First-principles data

[r²SCAN+rVV10//rev-vdW-DF2] I* on Al-terminated RuAl(100) (* = surface-bound atom) (remark: the same calculation in rev-vdW-DF2 missed its lab check on binding energies): harmonic Gibbs free energy of adsorption at 10 Pa and 200 °C = -2.12 eV, harmonic Gibbs free energy of adsorption at 10 Pa and 300 °C = -1.92 eV, harmonic Gibbs free energy of adsorption at 10 Pa and 400 °C = -1.71 eV
[optB88-vdW//rev-vdW-DF2] HCHO adsorbed on Si-terminated NbSi2(10-12) (remark: the same calculation in rev-vdW-DF2 missed its lab check on binding energies; the surface itself rearranges): harmonic Gibbs free energy of adsorption at 10 Pa and 200 °C = -0.64 eV, harmonic Gibbs free energy of adsorption at 10 Pa and 300 °C = -0.37 eV, harmonic Gibbs free energy of adsorption at 10 Pa and 400 °C = -0.11 eV
[rev-vdW-DF2] BH2N(C(CH3)(NCH(CH3)2))(CH(CH3)2) bound to the (0001) facet of Co (remark: this method missed its lab check on binding energies): harmonic Gibbs free energy of adsorption at 10 Pa and 200 °C = -0.71 eV, harmonic Gibbs free energy of adsorption at 10 Pa and 300 °C = -0.38 eV, harmonic Gibbs free energy of adsorption at 10 Pa and 400 °C = -0.05 eV
[rev-vdW-DF2] IrF3 on the mixed aluminum/iridium-terminated IrAl (110) surface (remark: this method missed its lab check on binding energies): harmonic Gibbs free energy of adsorption at 10 Pa and 200 °C = -3.89 eV, harmonic Gibbs free energy of adsorption at 10 Pa and 300 °C = -3.60 eV, harmonic Gibbs free energy of adsorption at 10 Pa and 400 °C = -3.30 eV
[rev-vdW-DF2] AlI3 on the mixed aluminum/scandium-terminated Al3Sc (111) surface (remark: this method missed its lab check on binding energies): harmonic Gibbs free energy of adsorption at 10 Pa and 200 °C = -1.22 eV, harmonic Gibbs free energy of adsorption at 10 Pa and 300 °C = -0.96 eV, harmonic Gibbs free energy of adsorption at 10 Pa and 400 °C = -0.70 eV
[rev-vdW-DF2] CH3I on the Si-terminated C49-TiSi2(021) surface (a < c < b) (remark: this method missed its lab check on binding energies): harmonic Gibbs free energy of adsorption at 10 Pa and 200 °C = 0.58 eV, harmonic Gibbs free energy of adsorption at 10 Pa and 300 °C = 0.80 eV, harmonic Gibbs free energy of adsorption at 10 Pa and 400 °C = 1.02 eV
[r²SCAN+rVV10//rev-vdW-DF2] SiH3F adsorbed on RhSi(011) (MnP type, b < a < c setting) with Si termination (remark: the same calculation in rev-vdW-DF2 missed its lab check on binding energies; some starts fell apart, so it may be short-lived): harmonic Gibbs free energy of adsorption at 10 Pa and 200 °C = 0.31 eV, harmonic Gibbs free energy of adsorption at 10 Pa and 300 °C = 0.56 eV, harmonic Gibbs free energy of adsorption at 10 Pa and 400 °C = 0.81 eV
[optB88-vdW//rev-vdW-DF2] MoH2Cp2 adsorbed on Si-terminated tetragonal MoSi2(112) (remark: the same calculation in rev-vdW-DF2 missed its lab check on binding energies; some starts fell apart, so it may be short-lived): harmonic Gibbs free energy of adsorption at 10 Pa and 200 °C = -0.05 eV, harmonic Gibbs free energy of adsorption at 10 Pa and 300 °C = 0.22 eV, harmonic Gibbs free energy of adsorption at 10 Pa and 400 °C = 0.48 eV